Simulation summary

[PET-OMAD-S (machine-learned potential)] IrAgSi2 (Pmn21): formation energy from the elements = -0.19 eV per atom
[vdW-DF] LuScGe2O7 (C2, monoclinic) (remark: doubtful: it includes the strain energy of another functional's geometry): formation energy from the elements = -2.61 eV per atom
[PET-MAD-S 1.6 (machine-learned potential)] Sc3InN4 (R-3m): formation energy from the elements = -1.65 eV per atom
[PBE+D3] BiSbS2Br2 (Pmn21, orthorhombic) (remark: doubtful: it includes the strain energy of another functional's geometry): formation energy from the elements = -0.64 eV per atom
[PET-OMAD-S (machine-learned potential)] HfTa2Nb2C5 (Imm2, orthorhombic): formation energy from the elements = -0.75 eV per atom
[PBE] PtSSe (P-3m1, trigonal) (remark: doubtful: it includes the strain energy of another functional's geometry): formation energy from the elements = -0.33 eV per atom
[LDA] YNbSe4 (P2/m), sheet, 1 layer (remark: doubtful: it includes the strain energy of another functional's geometry): formation energy from the elements = -1.04 eV per atom
[LDA] ordered ScAs0.75P0.25 (Pm-3m, cubic): formation energy from the elements = -1.53 eV per atom
[PBE+D3(BJ)] TaSnSe4 (C2/m, monoclinic): formation energy from the elements = -0.56 eV per atom
[PBEsol] B4Ge (Cm, monoclinic): formation energy from the elements = 0.23 eV per atom
[PBE+rVV10L] C40 TaGe2 (remark: doubtful: it includes the strain energy of another functional's geometry): formation energy from the elements = -0.27 eV per atom
[r²SCAN] Zr3NbMo2N6 (Cm): formation energy from the elements = -1.23 eV per atom